Computed values

| Compound | Space group | System | Functional | Remark | E_f − E_f,min for Ti sites, Ni-rich limit bounded by zero native defect formation energy [eV] | E_f − E_f,min for Ti sites, Al-rich limit bounded by zero native defect formation energy [eV] | Formation energy above that of the most favorable Ti site, for chemical potentials at the middle of their allowed range [eV] |
|---|---|---|---|---|---|---|---|
| Ni2Al3 | #164 | Ti atom occupying an Al lattice site (Ti_Al), aluminum site, Wyckoff 1a | DFT-PBEsol | not checked against measurements | 0.31 | 0.92 | 0.61 |